First-principles data

Within HSE06@PBE, GeSi2N4 (#6) (-3% uniaxial strain along [001], other dimensions held) is found to have a calculated smallest direct gap of 5.206 eV.